Simulation summary

At the DD-PBE0 on r2SCAN geometries level, an extra Ni atom in amorphous Zn2SiO4 (charge +2, mean over cells) (remark: not checked against measurements; a learned potential made the glass) shows a migration barrier over 10 Å from the lowest-energy site of 2.56 eV. At the DFT (r2SCAN) level, an extra Ag atom in organosilicate glass (SiCOH) with one methyl group to three Si (charge 0, mean over cells) (remark: not checked against measurements; the glass is a bond-switching model; a lower path may be missing) shows a migration barrier over 10 Å from the lowest-energy site of 0.42 eV.